{"formula": "elementary step CH₃C* + O* → CH₂C* + OH* on Pt(111)", "xc": "harmonic transition-state theory on optB88-vdW//rev-vdW-DF2", "remark": "the same calculation in rev-vdW-DF2 missed its lab check on barriers", "log10 of the forward rate constant in s⁻¹ at 200 °C, per site at unit coverages": -2.1, "log10 of the forward rate constant in s⁻¹ at 300 °C, per site at unit coverages": 0.6, "log10 of the forward rate constant in s⁻¹ at 400 °C, per site at unit coverages": 2.4, "log10 of the reverse rate constant in s⁻¹ at 300 °C, per site at unit coverages": 4.5}
{"formula": "free-standing (111) slab of nonpolar orthorhombic (Pbcn) ZrO₂ with 5 cation layers", "case": "1 adsorbed HF per face per 48 Å² surface unit cell, indices based on a 5.0 × 5.6 × 5.2 Å unit cell", "xc": "LDA on r²SCAN+rVV10 geometries", "remark": "not checked against measurements; the Pbcn crystal isn't quite a minimum; it may have no barrier to the lower form; only metastable", "surface energy γ (mean of both faces, relative to the crystal and free HF at 0 K) [J/m2]": 0.6, "E_form from bulk monoclinic P21/c and free molecular HF at 0 K [meV per cation]": 376.4, "[E(slab + n HF) − E(bare slab) − n E(HF)]/n [eV]": -2.592}
{"formula": "clean (0001) facet of α-phase Al₂O₃", "case": "ordered monolayer of the alcohol C18H38O (R-OH → RO* + H*, R = octadecyl, H* on a surface anion), Γ = 3.41 molecules nm⁻², 2/cell", "xc": "r²SCAN+rVV10 on rev-vdW-DF2 geometries", "remark": "not checked against measurements", "reaction energy per molecule relative to the uncoated surface and gas-phase molecules (negative = favorable) [eV]": -3.28}
{"formula": "O₂/C54-TiSi₂(001), clean surface", "case": "molecularly adsorbed at 0.64 per nm²", "xc": "r²SCAN+rVV10", "remark": "the thin slab distorts; the surface is metastable, as it has a lower form; at best metastable, as a reacted form is lower in r2SCAN+rVV10", "Bader net charge on the adsorbed molecule or its fragments [e]": -1.42, "Φ(with adsorbate) − Φ(without adsorbate) [eV]": 0.28, "modulus of the adsorbate's Hirshfeld-projected spin magnetic moment [μ_B]": 0.00}
{"formula": "adsorbate-free Rh (111) facet", "case": "N atom (bonded to 2 H, and to 2 Rh of the surface) of intact adsorbed NH2, at a coverage of 1.01/nm²", "xc": "r²SCAN+rVV10", "d_N-H [Å]": 1.02, "adsorbate–surface N–Rh bond length [Å]": 2.05, "z − z(top heavy atom of the adsorbate-free surface) [Å]": 1.7}
{"formula": "amorphous Si₂N₂O network", "case": "one Ar atom", "xc": "PBE0-D3(BJ) on r²SCAN+rVV10 geometries", "remark": "not checked against measurements; a learned potential made the glass; in some cells counted from a lower form of the glass", "median percolation barrier for diffusion through 5 glass cells, each measured from its deepest site [eV]": 4.22}
{"formula": "phosphosilicate glass with one P to eight Si (modelled as Si32P4O74)", "case": "one Ne atom, at one cell's bottleneck, in a ring of 5 Si, 1 P and 6 O atoms, centred 2.13 Å from the nearest atom of the undisturbed glass, closest contact Ne to O 2.40 Å", "xc": "rev-vdW-DF2 on r²SCAN+rVV10 geometries", "remark": "not checked against measurements; the glass is a bond-switching model", "activation energy for permeation, from the gas phase to the top of the easiest path through the glass [eV]": 0.65, "percolation barrier for diffusion through the glass, measured from the deepest site [eV]": 0.74}
{"formula": "orthorhombic Sc1 Si1", "sg": "Cmcm, orthorhombic", "case": "paired Sc and Si vacancies", "xc": "GGA-PBEsol", "remark": "the same calculation in r2SCAN missed its lab check on diffusion in compounds", "migration energy E_m (∥ c) [eV]": 1.29, "activation enthalpy for diffusion parallel to c, ΔH_f + ΔH_m, at stoichiometry and 300 °C [eV]": 5.01}
{"formula": "bare Cu(111)", "case": "Hf(NO3)4 adsorbed on a full inhibitor layer of acetic acid (bound by AcOH → C2H3O2* + ½ H2; 6.7 per nm²), less one molecule per cell,, 1.48 nm² cell", "xc": "rev-vdW-DF2//r²SCAN+rVV10", "remark": "not checked against measurements", "adsorption energy of the intact molecule, negative when bound [eV]": -0.62}
{"formula": "CH₃CH₂CH₂CH₃(ads) → CH₃CH₂CH₂CH₂(ads) + H(ads) on tetragonal MoSi₂(110) (Mo/Si termination)", "xc": "RPBE//rev-vdW-DF2", "energy of the activated complex relative to the reactant in the gas phase [eV]": 1.46}
{"formula": "dipolar dissociation (DD) channel e + SeO₂Cl₂ → Cl⁻ + [SeO₂Cl]⁺ + e (gas phase, rearranged cation)", "xc": "B2GP-PLYP-D3(BJ)//ωB97X-D3(BJ)", "remark": "not checked against measurements", "E_th (thermochemical, 0 K) [eV]": 8.05}
{"formula": "Si in place of Mo at the MoSi₂(110) (tetragonal) / TiN(111) (N-terminated) coincidence interface", "case": "Γ = 1/0.71 nm⁻² (antisite atoms), 4:9 surface-cell registry, azimuthal rotation 0.1°, TiN strained 0.9% and 0.6%", "xc": "RPBE", "remark": "not checked against measurements; an idealized interface, with no sites tried inside the TiN; the antisite atom relaxes over 1 Å off that site", "solute segregation energy to the energetically preferred site from a substitutional site in bulk MoSi₂ (negative if bound) [eV]": -5.11}
{"formula": "gaseous Ir(CO)(PH3)⁺", "case": "singlet, cation of: carbonyl(phosphine)iridium", "xc": "ωB97X-D3(BJ)", "d(Ir–C) [Å]": 1.804, "d(Ir–P) [Å]": 2.185, "angle between the Ir–C and Ir–P bonds [°]": 88}
{"formula": "a-Si₃N₄ with 4.3 NH₂/nm² and 4.3 NH/nm²", "case": "tricarbonyl(1,3-cyclohexadiene)ruthenium adsorbed, 1.16 nm² supercell", "xc": "transition-state theory on r²SCAN+rVV10", "remark": "not checked against measurements; one patch of a glass that a learned potential made; the slab has a lower form", "Arrhenius activation energy E_a,des for desorption of the intact molecule, T = 250 °C [eV]": 0.69, "log10 of the prefactor of molecular desorption in s⁻¹ at 250 °C": 17.8, "log10(k_des/s⁻¹) for molecular desorption at 150 °C": 9.5, "log10(k_des/s⁻¹) for molecular desorption at 250 °C": 11.1, "log10(k_des/s⁻¹) for molecular desorption at 350 °C": 12.2, "log10(k_des/s⁻¹) for molecular desorption at 450 °C": 12.9}
{"formula": "monoclinic HfO₂", "case": "carbon–carbon defect pair (C_O–C_O), charge +1, spin 1/2, on the O site with 3 Hf at a mean 2.08 Å and the O site with 3 Hf at a mean 2.08 Å, about C1 symmetry, nucleus: Hf with 6 O at 2.04 to 2.25 Å and 1 C at 2.33 Å, 3.25 Å from the atom with the most spin", "xc": "PBEsol on HSE06 geometries", "remark": "hardly checked against measurements for such a metal; the orbital term is left out, and may be large; the isotropic part lacks core polarization", "A_iso(¹⁷⁷Hf) [MHz]": 51.5, "dipolar ¹⁷⁷Hf hyperfine coupling constant T (A∥ = a_iso + 2T) [MHz]": 4.54}
{"formula": "sixth intermediate in the aqueous cleavage of the Si-N bond of Si(NHSiH3)F2-NHSiH3 (a cluster model of silicon nitride) by water (helped by H3PO4)", "case": "3 further explicit waters, etchant at 1 mol/L, associative path; at this point: adduct", "xc": "B3LYP-D4/C-PCM", "Si–N(leaving group) distance [Å]": 1.939, "new Si–O bond length [Å]": 1.623, "angle between the newly formed bond and the leaving-group bond [°]": 90}